{"formula": "Si(100)-(2×1) with the dangling bond of every dimer atom saturated by one H", "case": "surface Si atom (bonded to 2 H and 2 Si; 0.1 Å above the adsorbate-free surface's top heavy atom) beside adsorbed atomic H, coverage 0.85 × 10¹⁴ cm⁻²", "xc": "r²SCAN ΔSCF on r²SCAN+rVV10 geometries", "remark": "its lab check passed, but had no case like this; a bond of the surface opens", "Si 2p3/2 core-level binding energy (CLBE, from the surface's pre-adsorption vacuum level, aligned to one measured peak) [eV]": 104.29, "Si 2p3/2 chemical shift referenced to the substrate's own Si 2p3/2 line [eV]": 0.44, "initial-state Si 2p3/2 chemical shift referenced to the substrate signal [eV]": -0.09, "final-state term of ΔEB(Si 2p3/2) relative to the substrate peak [eV]": 0.53}
{"formula": "clean NiSi(010) surface (indexed in Pnma with b as the shortest axis)", "case": "surface Si atom (bonded to 4 Ni, and to C and Co of the adsorbate; 0.2 Å above the adsorbate-free surface's top heavy atom) beside intact adsorbed CoCp(CO)2, coverage 0.89 × 10¹⁴ cm⁻²", "xc": "PBEsol ΔSCF on r²SCAN+rVV10 geometries", "remark": "its lab check passed, but had no case like this; the thin slab distorts; the surface is metastable, as it has a lower form; partly dissociated, with a bond stretched by over 18%", "Si 2p3/2 binding energy (referenced to the Fermi level, calibrated to one measured line) [eV]": 99.64, "Si 2p3/2 chemical shift referenced to the substrate's own Si 2p3/2 line [eV]": -0.12}
{"formula": "bare MgO(100)", "case": "Si atom (in a molecule with no bond to the surface; bonded to N and 3 C; one of 2 alike) of intact adsorbed SiMe3(NHSiMe3), coverage 0.71 per nm²", "xc": "PBEsol ΔSCF on r²SCAN+rVV10 geometries", "remark": "its lab check passed, but had no case like this", "Si 2p3/2 core-level binding energy (CLBE, from the surface's pre-adsorption vacuum level, aligned to one measured peak) [eV]": 105.37}
{"formula": "clean (111) surface of platinum", "case": "Si atom (in C3H9Si; bonded to 3 C, and to Pt of the surface) of the adsorbed product of the step SiHMe3 → SiMe3* + H*, coverage 0.94 × 10¹⁴ cm⁻²", "xc": "RPBE ΔSCF on r²SCAN+rVV10 geometries", "remark": "its lab check passed, but had no case like this; the program warned about the relaxation's electronic state; the product may have lower forms", "Si 2p3/2 binding energy (referenced to the Fermi level, calibrated to one measured line) [eV]": 99.06}
{"formula": "OH/H-terminated Ge(100)-(2×1) (one of each per dimer, all OH on the same side of the dimer row)", "case": "Si atom (in Cl2HSi; bonded to H and 2 Cl, and to O of the surface) of reacted SiH2Cl2 (split into Cl2H2OSi (with OH from the slab, with no bond to the surface) and H (on Ge)), coverage 0.78 × 10¹⁴ cm⁻²", "xc": "HSE06 ΔSCF on r²SCAN+rVV10 geometries", "remark": "its lab check passed, but had no case like this; other products may be lower", "Si 2p3/2 core-level binding energy (CLBE, from the surface's pre-adsorption vacuum level, aligned to one measured peak) [eV]": 107.76}
{"formula": "bare CoSi2(111), ending in a Si-Co-Si trilayer", "case": "surface Si atom (bonded to 3 Co and 3 Si, and to C of the adsorbate; level with the adsorbate-free surface's top heavy atom) beside reacted AlMeCl2 (split into AlCl2 (on Co) and CH3 (on Si)), coverage 0.91 per nm²", "xc": "RPBE ΔSCF on r²SCAN+rVV10 geometries", "remark": "its lab check passed, but had no case like this; other products may be lower", "Si 2p3/2 binding energy (referenced to the Fermi level, calibrated to one measured line) [eV]": 99.05, "Si 2p3/2 chemical shift referenced to the substrate's own Si 2p3/2 line [eV]": -0.45}
{"formula": "bare monoclinic ZrO2(-111)", "case": "Si atom (bonded to 3 H and Si, and to O of the surface) of intact adsorbed Si2H6, coverage 0.75 per nm²", "xc": "r²SCAN ΔSCF on r²SCAN+rVV10 geometries", "remark": "its lab check passed, but had no case like this; at best metastable, as a reacted form is lower", "Si 2p3/2 core-level binding energy (CLBE, from the surface's pre-adsorption vacuum level, aligned to one measured peak) [eV]": 105.58}
{"formula": "clean AlN(10-10)", "case": "Si atom (bonded to 3 H and N) of intact adsorbed SiH3(NiPr2), coverage 1.08 × 10¹⁴ cm⁻²", "xc": "HSE06 ΔSCF on r²SCAN+rVV10 geometries", "remark": "its lab check passed, but had no case like this; at best metastable, as a reacted form is lower", "Si 2p3/2 core-level binding energy (CLBE, from the surface's pre-adsorption vacuum level, aligned to one measured peak) [eV]": 106.96}
{"formula": "dehydrated amorphous SiO2 with strained, exposed Si sites and 1.4 free OH/nm²", "case": "Si atom (bonded to 3 O and C) of intact adsorbed SiPh(OMe)3, coverage 0.69 × 10¹⁴ cm⁻²", "xc": "PBEsol ΔSCF on r²SCAN+rVV10 geometries", "remark": "its lab check passed, but had no case like this; one small patch, and a learned potential made the glass; the surface is metastable, as it has a lower form; at best metastable, as a reacted form is lower", "Si 2p3/2 core-level binding energy (CLBE, from the surface's pre-adsorption vacuum level, aligned to one measured peak) [eV]": 108.41, "Si 2p3/2 chemical shift referenced to the substrate's own Si 2p3/2 line [eV]": -0.16}
{"formula": "amorphous HfO2 with 6.7 OH per nm²", "case": "Si atom (in SiH2; bonded to 2 H, and to 2 O of the surface) of reacted SiH2 (turned into H3OSi (with OH from the slab, on O)), coverage 0.84 per nm²", "xc": "r²SCAN ΔSCF on r²SCAN+rVV10 geometries", "remark": "its lab check passed, but had no case like this; one small patch, and a learned potential made the glass; other products may be lower; less sure, as electrons probably drifted into a level that the hole pulls down", "Si 2p3/2 core-level binding energy (CLBE, from the surface's pre-adsorption vacuum level, aligned to one measured peak) [eV]": 105.95}
{"formula": "clean 4H-SiC(11-20) surface", "case": "surface Si atom (bonded to 3 C, and to C of the adsorbate; 0.1 Å above the adsorbate-free surface's top heavy atom) beside reacted GaMe3 (split into C2H6Ga (on C) and CH3 (on Si)), coverage 0.93 × 10¹⁴ cm⁻²", "xc": "r²SCAN ΔSCF on r²SCAN+rVV10 geometries", "remark": "its lab check passed, but had no case like this; other products may be lower", "Si 2p3/2 core-level binding energy (CLBE, from the surface's pre-adsorption vacuum level, aligned to one measured peak) [eV]": 105.15, "Si 2p3/2 chemical shift referenced to the substrate's own Si 2p3/2 line [eV]": -0.39, "initial-state Si 2p3/2 chemical shift referenced to the substrate signal [eV]": -0.63, "final-state term of ΔEB(Si 2p3/2) relative to the substrate peak [eV]": 0.24}
{"formula": "clean (100) facet of the cubic polymorph of TaN (distorted structure)", "case": "Si atom (bonded to 2 H and N, and to N of the surface) of intact adsorbed trisilylamine, coverage 0.65 × 10¹⁴ cm⁻²", "xc": "PBEsol ΔSCF on r²SCAN+rVV10 geometries", "remark": "its lab check passed, but had no case like this; the thin slab distorts; the surface is metastable, as it has a lower form; the slab is probably too thin, so it may be 0.4 eV off; at best metastable, as a reacted form is lower; a bond of the surface opens", "Si 2p3/2 binding energy (referenced to the Fermi level, calibrated to one measured line) [eV]": 101.41}
{"formula": "clean Cu2O(111)", "case": "Si atom (in Cl2HSi; bonded to H and 2 Cl, and to O of the surface) of reacted SiHCl3 (split into Cl2HSi (on Cu and O) and Cl (on Cu)), coverage 0.81 × 10¹⁴ cm⁻²", "xc": "r²SCAN ΔSCF on r²SCAN+rVV10 geometries", "remark": "its lab check passed, but had no case like this; another termination may be more stable; the surface is metastable, as it has a lower form; includes a rearrangement of the slab; other products may be lower; less sure, as electrons probably drifted into a level that the hole pulls down", "Si 2p3/2 core-level binding energy (CLBE, from the surface's pre-adsorption vacuum level, aligned to one measured peak) [eV]": 108.08}